Formula  Symmetry  Case  Method  Remark  Result
α-Al2O3  R-3c  Ta on Al's site, in its lowest form at each charge  DD-r²SCAN  not checked against measurements  relaxation volume of the defect with charge +1, electron chemical potential at the VBM 9.6 Å3; relaxation volume (charge state +1, electron reservoir at the CBM) 17.6 Å3
bixbyite indium oxide  Ia-3  Ru_i, in the lowest-energy configuration along its migration path  r²SCAN  a doubtful electronic state; not checked against measurements  relaxation volume of the defect with charge +2, electron chemical potential at the VBM 9.8 Å3; relaxation volume (charge state +2, electron reservoir at the CBM) 20.6 Å3
InGaZnO4  P2/m  Pt on Ga's site, with its cations ordered, in its lowest form at each charge  HSE06  not checked against measurements  relaxation volume of the defect with charge -1, electron chemical potential at the VBM 7.7 Å3; relaxation volume (charge state -1, electron reservoir at the CBM) 4.0 Å3; sensitivity of the defect formation energy to biaxial tensile strain in the (001) plane, charge state -1, electron chemical potential at the VBM -197 meV/%; linear coefficient of E_f(ε) for uniaxial stress in the [100] direction, ε > 0 in tension, charge state -1, ε_F at the VBM 10 meV/%
α-cobalt  -  Mg_Co  RPBE  this method missed its lab check  relaxation volume ΔV_rel 5.2 Å3; rate of change of formation energy with (001) in-plane biaxial tensile strain -80 meV/%; formation energy change per unit tensile strain under [100] uniaxial stress -23 meV/%
CoAl  Pm-3m  C migration by the interstitial mechanism, at the highest saddle for diffusion in three dimensions, C next to 4 Co and 2 Al  r²SCAN  run without spin, though r2SCAN would give the crystal moments; rough, from a coarse k-mesh  relaxation volume ΔV_rel 11.4 Å3
zircon-type hafnium silicate  -  V_O–V_O complex, lowest formation energy configuration for each q  HSE06  not checked against measurements  relaxation volume of the defect with charge +2, electron chemical potential at the VBM 0.1 Å3; relaxation volume (charge state +2, electron reservoir at the CBM) 8.0 Å3; sensitivity of the defect formation energy to biaxial tensile strain in the (001) plane, charge state +2, electron chemical potential at the VBM -60 meV/%; strain derivative of the defect formation energy for uniaxial stress along [100] (tensile strain positive), charge state +2, E_F at the VBM, minimum over defect orientations -95 meV/%; maximum strain derivative of the defect formation energy over orientations, uniaxial tension along [100], charge state +2, Fermi level at the VBM 37 meV/%
L12 scandium trialuminide  Pm-3m  Fe_Sc  r²SCAN  not checked against measurements  relaxation volume ΔV_rel -8.8 Å3; solute local moment 2.7 μ_B; defect-induced magnetic moment change ΔM 3.1 μ_B; rate of change of formation energy with (001) in-plane biaxial tensile strain 82 meV/%; formation energy change per unit tensile strain under [100] uniaxial stress 34 meV/%
copper (Cu)  -  Pd_Cu  RPBE  the same calculation in PBEsol missed its lab check  relaxation volume ΔV_rel 3.9 Å3; rate of change of formation energy with (111) in-plane biaxial tensile strain -39 meV/%; formation energy change per unit tensile strain under [100] uniaxial stress -6 meV/%
theta-copper dialuminide  -  S_Cu  r²SCAN  not checked against measurements  relaxation volume ΔV_rel 9.6 Å3; rate of change of formation energy with (001) in-plane biaxial tensile strain -52 meV/%; rate of change of the formation energy with uniaxial-stress tensile strain along [100], lowest value over orientations -41 meV/%; maximum ∂E_form/∂ε over orientations, uniaxial tension along [100] with lateral relaxation 8 meV/%
3C-SiC  F-43m  B on Si's site, in its lowest form at each charge  r²SCAN  not checked against measurements  relaxation volume of the defect with charge -1, electron chemical potential at the VBM -6.1 Å3; relaxation volume (charge state -1, electron reservoir at the CBM) -5.7 Å3; sensitivity of the defect formation energy to biaxial tensile strain in the (001) plane, charge state -1, electron chemical potential at the VBM 118 meV/%; linear coefficient of E_f(ε) for uniaxial stress in the [110] direction, ε > 0 in tension, charge state -1, ε_F at the VBM 62 meV/%
diamond (carbon)  -  N_C–V_C complex, lowest formation energy configuration for each q  HSEsol  -  relaxation volume of the defect with charge +1, electron chemical potential at the VBM -0.5 Å3; relaxation volume (charge state +1, electron reservoir at the CBM) 0.4 Å3; sensitivity of the defect formation energy to biaxial tensile strain in the (001) plane, charge state +1, electron chemical potential at the VBM 27 meV/%; strain derivative of the defect formation energy for uniaxial stress along [110] (tensile strain positive), charge state +1, E_F at the VBM, minimum over defect orientations -59 meV/%; maximum strain derivative of the defect formation energy over orientations, uniaxial tension along [110], charge state +1, Fermi level at the VBM 85 meV/%
β-silicon nitride  P6_3/m  Sb_N, lowest formation energy configuration for each q  HSE06  not checked against measurements  relaxation volume of the defect with charge -2, electron chemical potential at the VBM 14.3 Å3; relaxation volume (charge state -2, electron reservoir at the CBM) 9.9 Å3; sensitivity of the defect formation energy to biaxial tensile strain in the (001) plane, charge state -2, electron chemical potential at the VBM -188 meV/%; strain derivative of the defect formation energy for uniaxial stress along [100] (tensile strain positive), charge state -2, E_F at the VBM, minimum over defect orientations -153 meV/%; maximum strain derivative of the defect formation energy over orientations, uniaxial tension along [100], charge state -2, Fermi level at the VBM 73 meV/%
gallium nitride (GaN)  -  Al_Ga, lowest formation energy configuration for each q  HSE06  not checked against measurements  relaxation volume in charge state 0 -2.0 Å3; rate of change of formation energy with (001) in-plane biaxial tensile strain at charge 0 35 meV/%; strain coefficient of the formation energy for uniaxial stress along [100], tension positive, charge state q = 0 12 meV/%
zinc oxide (ZnO)  -  N_O, lowest formation energy configuration for each q  HSE06  not checked against measurements  relaxation volume of the defect with charge -1, electron chemical potential at the VBM 0.8 Å3; relaxation volume (charge state -1, electron reservoir at the CBM) -1.8 Å3; sensitivity of the defect formation energy to biaxial tensile strain in the (001) plane, charge state -1, electron chemical potential at the VBM 5 meV/%; linear coefficient of E_f(ε) for uniaxial stress in the [100] direction, ε > 0 in tension, charge state -1, ε_F at the VBM 1 meV/%
hexagonal lanthanum oxide  -  H_i, in the lowest-energy configuration along its migration path  HSE06  not checked against measurements  relaxation volume of the defect with charge -1, electron chemical potential at the VBM 3.5 Å3; relaxation volume (charge state -1, electron reservoir at the CBM) 2.6 Å3
sinoite (disilicon dinitride oxide)  -  Zn_Si, lowest formation energy configuration for each q  DD-r²SCAN  not checked against measurements  relaxation volume in charge state 0 9.0 Å3
PtAl  P213  off-center N on Pt's site  r²SCAN  a host atom left its site as it relaxed  defect relaxation volume (216-site supercell) -0.1 Å3; nearest defect atom–Al distance 1.88 angstrom; off-center displacement of the N defect atom 1.04 angstrom; QTAIM charge of the N defect atom -2.33 e
zinc-blende InP  F-43m  O on P's site, in its lowest form at each charge  r²SCAN  -  relaxation volume in charge state 0 -19.0 Å3; rate of change of formation energy with (001) in-plane biaxial tensile strain at charge 0 73 meV/%; strain coefficient of the formation energy for uniaxial stress along [110], tension positive, charge state q = 0 36 meV/%
ScSi  Cmcm  off-center Cl on Sc's site  r²SCAN  -  defect relaxation volume (192-site supercell) 7.5 Å3; nearest defect atom–Si distance 2.23 angstrom; off-center displacement of the Cl defect atom 1.08 angstrom; QTAIM charge of the Cl defect atom -0.90 e
silicon (Si)  -  As_Si–Cl_i complex, lowest formation energy configuration for each q  HSE06  the pair may not be bound  relaxation volume of the defect with charge +2, electron chemical potential at the VBM 23.1 Å3; relaxation volume (charge state +2, electron reservoir at the CBM) 17.4 Å3; biaxial strain coefficient of the defect formation energy ((001) plane, tensile positive), lowest value over all orientations, charge state +2, Fermi energy at the valence-band edge -178 meV/%; maximum dE_f/dε over defect orientations for biaxial tensile strain in the (001) plane, q = +2, E_F at the VBM -176 meV/%; strain derivative of the defect formation energy for uniaxial stress along [110] (tensile strain positive), charge state +2, E_F at the VBM, minimum over defect orientations -160 meV/%; maximum strain derivative of the defect formation energy over orientations, uniaxial tension along [110], charge state +2, Fermi level at the VBM -4 meV/%
monoclinic zirconia  -  Rh_Zr, lowest formation energy configuration for each q  DD-r²SCAN  not checked against measurements  relaxation volume of the defect with charge -1, electron chemical potential at the VBM 0.6 Å3; relaxation volume (charge state -1, electron reservoir at the CBM) 0.3 Å3; sensitivity of the defect formation energy to biaxial tensile strain in the (001) plane, charge state -1, electron chemical potential at the VBM 49 meV/%; linear coefficient of E_f(ε) for uniaxial stress in the [100] direction, ε > 0 in tension, charge state -1, ε_F at the VBM -49 meV/%
hafnium oxide (HfO2)  Pca2_1  C_O–V_O complex, in the lowest-energy configuration along its migration path  r²SCAN  a rival form or path lies close; not checked against measurements  relaxation volume of the defect with charge -2, electron chemical potential at the VBM 5.8 Å3; relaxation volume (charge state -2, electron reservoir at the CBM) 2.3 Å3
LuSi  Cmcm  interstitial Lu  r²SCAN  -  defect relaxation volume (192-site supercell) 25.5 Å3; nearest defect atom–Lu distance 2.57 angstrom; QTAIM charge of the Lu defect atom 0.56 e
monoclinic gallium oxide  -  Sn_i, in the lowest-energy configuration along its migration path  r²SCAN  a rival form or path lies close; not checked against measurements  relaxation volume of the defect with charge +2, electron chemical potential at the VBM 25.2 Å3; relaxation volume (charge state +2, electron reservoir at the CBM) 39.6 Å3